formula, space group, system, method, "defect's formation energy in mid-gap, under the growth that favours it [eV]", "interstitial's formation energy in mid-gap, from its element [eV]"
Ca6 O1 Sn2, No. 225, O_{i}, "the study of a defect (r2SCAN, against HSE06's band edges)", -0.32, -7.06